Crystal & Space group & System & Functional & Remark & Result \\
\hline
MgTeMoO6 & P21212, #18 & free-standing 2D crystal, layer count 2 & DFT-HSE06 & - & average electron effective mass 1.07 m_0 \\
In6PAs5 & R3, #146 & neutral arsenic-on-phosphorus antisite defect (As(P)), 48-atom simulation cell, with respect to the elemental phases & PET-OMat-S (machine-learned potential) & - & formation enthalpy -0.03 eV \\
Ir2Pt2Ni & C2/m & - & DFT-r2SCAN & doubtful: it includes the strain energy of another functional's geometry & energy of mixing ΔE_mix (reference states: Ir4Ni and Pt4Ni, both in space group R-3m) 91.54 meV atom⁻¹ \\
BaPtZn3 & I4mm & - & DFT-PBEsol & - & electronic DOS in a window of about ±0.2 eV centered on the Fermi energy 0.485 states/eV per atom \\
Zr4N5 & I4/m, #87 & - & OFR2 & doubtful: it includes the strain energy of another functional's geometry & formation energy per atom -1.82 eV/atom \\
CsK2Au3C6 & C2/m, #12 & - & DFT-r2SCAN & - & average volume per atom 25.9 Å³/atom \\
TiIrZn2 (001) surface & P21/m, #11 & 10.0 Å thick film & DFT (LDA) & - & work function 4.74 eV \\
ZrMoN2 & Pnma, #62 & - & DFT-r2SCAN & - & electronic DOS in a window of about ±0.4 eV centered on the Fermi energy 0.291 states/eV per atom \\